Simulation summary

[r²SCAN] B4 Ti3 (C2/m), substitutional Cl impurity at the B site (9-fold site), substitution level 1/20: lattice parameter a = 4.478 angstrom, b = 13.80 angstrom, lattice parameter c = 3.062 angstrom, doped-site bond distance d_avg, averaged over the 2 nearest neighbours = 2.204 angstrom, lattice volume change on a per-atom basis = 1.866 %